Computed values

RbAg3Nb4O12 (space group Pm, #6) / DFT (r2SCAN) / net magnetic moment μ 0.00 μ_B/atom
CsCaCoH6 (space group F-43m, #216) / DFT (r2SCAN) / net magnetic moment μ 0.00 μ_B/atom
LiTlO2 (space group Pnma, #62) / DFT (r2SCAN) / net magnetic moment μ 0.00 μ_B/atom
CaHgOBr2 (space group P2_1/c, #14) / r2SCAN+rVV10 / net magnetic moment μ 0.00 μ_B/atom
YbAu2 (space group I4/mmm, #139) / DFT (r2SCAN) / net magnetic moment μ 0.00 μ_B/atom
Ni4P3S5 (space group R3) / DFT (r2SCAN) / net magnetic moment μ 0.09 μ_B/atom
KCd3Cl7·4H2O (space group P21/m) / r2SCAN+rVV10 / net magnetic moment μ 0.00 μ_B/atom
Cs2SiAsP (space group P-1, #2) / r2SCAN+rVV10 / net magnetic moment μ 0.00 μ_B/atom
TbAuSi (space group P6_3mc, #186) / DFT (r2SCAN) (remark: 4f moments left out) / net magnetic moment μ 0.00 μ_B/atom
YNi4B4 (space group P4_2/nmc, #137) / DFT (r2SCAN) / net magnetic moment μ 0.00 μ_B/atom
Th2SiP (space group R-3m, #166) / DFT-PBEsol / net magnetic moment μ 0.00 μ_B/atom
MnBr3 (space group P-1, #2) / r2SCAN+rVV10 / net magnetic moment μ 0.00 μ_B/atom
BaCu2O2 (space group I4_1/amd, #141) / r2SCAN+rVV10 / net magnetic moment μ 0.00 μ_B/atom
AgInSe2 (space group R-3m, #166) / r2SCAN+rVV10 / net magnetic moment μ 0.00 μ_B/atom
Lu3BC3 (space group Cmcm, #63) / r2SCAN+rVV10 / net magnetic moment μ 0.00 μ_B/atom
ZrCBr (space group C2/m, #12) / r2SCAN+rVV10 / net magnetic moment μ 0.00 μ_B/atom